Computed values

- δ-Pd₂Al₃, -2% uniaxial deformation along [1-100]: rSCAN density of states within about 0.2 eV of the Fermi energy 0.216 states/eV per atom
- CaRhSe₃ [Cmcm]: vdW-DF-cx density of states within about 0.2 eV of the Fermi energy 0.532 states/eV per atom
- RuIr₃ [Pm-3m]: PBEsol+SOC density of states within about 0.2 eV of the Fermi energy 0.954 states/eV per atom
- TiC [P-6m2], lattice fixed to that of MoC: r²SCAN density of states within about 0.2 eV of the Fermi energy 0.171 states/eV per atom, C11 -217.9 GPa, C12 835.0 GPa, C13 115.0 GPa, C33 591.4 GPa, C44 -64.82 GPa
- Sc₃NiZn₂ [P-3m1], under 9 GPa pressure: r²SCAN density of states within about 0.2 eV of the Fermi energy 0.608 states/eV per atom
- Ag₂Zn₃Ga₃ [R32]: HSE density of states within about 0.2 eV of the Fermi energy 0.129 states/eV per atom
- PdNb₂Se₆ [C2/m], (100) plane strained biaxially by -1.5%, remaining dimensions unchanged: r2SCAN+D3(BJ) density of states within about 0.2 eV of the Fermi energy 0.164 states/eV per atom, E_strain 4.756 meV/atom, avg. in-plane stress (+ = tension) -2.364 GPa
- Au₄Ag₄Ge [I4/mmm]: GGA-PBEsol density of states within about 0.2 eV of the Fermi energy 0.297 states/eV per atom
- Heusler TiCo₂Ga: HSE12s (remark: doubtful) density of states within about 0.2 eV of the Fermi energy 0.363 states/eV per atom, electron spin polarization in an energy window around EF -23.31 %, max. atomic spin moment ms 1.800 μB
- PdGe4 [Ccce]: r²SCAN (remark: doubtful) density of states within about 0.2 eV of the Fermi energy 0.308 states/eV per atom
- V₂Sn [I4/mmm], (001) plane strained biaxially by +4.5%, remaining dimensions unchanged: mBEEF density of states within about 0.2 eV of the Fermi energy 0.670 states/eV per atom, Fermi velocity averaged over the Fermi surface 3.078 10⁵ m/s, E_strain 70.27 meV/atom, avg. in-plane stress (+ = tension) 13.79 GPa
- SnTiS₂Se₂ [P-1]: MS-PBEl density of states within about 0.2 eV of the Fermi energy 0.213 states/eV per atom
- TaRh6Ga [P4/mmm]: r2SCAN-L density of states within about 0.2 eV of the Fermi energy 0.710 states/eV per atom
- YGa [Cmcm], +2% [100] uniaxial strain, lateral dimensions fixed: LDA density of states within about 0.2 eV of the Fermi energy 0.837 states/eV per atom, Fermi velocity averaged over the Fermi surface 2.920 10⁵ m/s
- V₃CrC₄ [P4/mmm]: r²SCAN density of states within about 0.2 eV of the Fermi energy 0.612 states/eV per atom, Hill-averaged shear modulus GH 214.4 GPa, modulus of elasticity (Hill average) 527.7 GPa, C11 606.0 GPa, C12 205.6 GPa, C13 164.2 GPa
- Nb₂Ni₇ [C2/m], +1.5% [100]/[010] shear strain: GGA-PBEsol density of states within about 0.2 eV of the Fermi energy 0.762 states/eV per atom, E_strain 0.981 meV/atom, tangential stress 1.780 GPa